SrHfIr2Al (space group I-4m2), (100) surface, 12.7 Å film by GGA-PBEsol -> computed E_gap 0.00 eV
GaAlZr6P (space group P-6, hexagonal) by LAK (remark: doubtful: it includes the strain energy of another functional's geometry) -> E_f -0.71 eV/atom
MnYMg14 (space group P-6m2, hexagonal), neutral Mn(Mg) center (next to 12 Mg), 32-atom supercell by BEEF-vdW -> density of electronic states g(E) within roughly 0.4 eV on either side of the Fermi level 0.595 states/eV per atom, spin polarization near EF -19.31 %, total magnetic moment per cell 12.1 Bohr magnetons, largest on-site spin moment 3.897 Bohr magnetons
Al2Ga3N2As3 (11-20) surface (space group R3m, rhombohedral), 5.5 Å thick film by HSE -> E_vac − E_VBM 5.52 eV
Sr2GeO4 (strontium orthogermanate) (space group P21/c, monoclinic), Ru(Ge) center, substitution level 1/4 by r²SCAN -> computed largest gap near EF 2.054 eV, computed energy gap between occupied and unoccupied states 1.170 eV
In3NPAs (space group Cm), neutral In vacancy (next to 2 N), 36-atom cell by GGA-PBEsol (remark: doubtful) -> total magnetic moment per cell 0.389 Bohr magnetons, largest on-site spin moment 0.095 Bohr magnetons
Rh2ZnGe (space group Fm-3m), (110) surface, 4.2 Å film by r²SCAN -> electron work function 4.78 eV
La2TaNbO8 (space group P2) by GW (G₀W₀@r²SCAN) -> computed largest gap near EF 5.305 eV, computed energy gap between occupied and unoccupied states 5.305 eV
Cu5Pd5Y2 (space group Pmmm, orthorhombic), Zr(Y) center (18-fold site), substitution level 1/4 by HISS -> density of electronic states g(E) within roughly 0.4 eV on either side of the Fermi level 0.290 states/eV per atom
V14WMo (space group Cmmm), neutral V vacancy (site 5 of 6), 32-atom cell, from the pure elements by GGA-PBEsol -> formation enthalpy 3.09 eV
Ir2SrB2 (space group Fddd, orthorhombic), neutral Va(B) center, 30-atom supercell, referenced to the pure elements by GGA-PBEsol -> formation enthalpy 2.57 eV
WLiNaO4 (space group R3, rhombohedral) by PBE0 (remark: doubtful: it includes the strain energy of another functional's geometry) -> alloy formation enthalpy from the R-3 parent compounds Li2WO4 and Na2WO4 1.760 meV atom⁻¹
Cu3TaS3Te (space group R3m), Mn substituting for Cu, 1 in 12 by HSE -> computed largest gap near EF 1.111 eV, computed energy gap between occupied and unoccupied states 1.111 eV, total magnetic moment per cell 4 Bohr magnetons, largest on-site spin moment 3.942 Bohr magnetons
LiRhS2 (space group P-3m1) by r²SCAN -> elastic stiffness c44 32.10 GPa, polycrystalline Poisson's ratio ν (Hill average) 0.266, aggregate compressional wave velocity VP 5.378 km/s, aggregate shear-wave velocity VS 3.039 km/s, elastic Debye temperature θD 401.8 K
Ga4SeS3 (space group P-6m2), Zn substituting for Ga (site 4 of 4), 1 in 24 by r²SCAN+D3(BJ) -> computed largest gap near EF 1.418 eV, computed energy gap between occupied and unoccupied states 0.000 eV
InPd2O4 (space group C2/c, monoclinic), Sn(In) center, substitution level 1/4 by r²SCAN+rVV10 -> density of electronic states g(E) within roughly 0.4 eV on either side of the Fermi level 0.187 states/eV per atom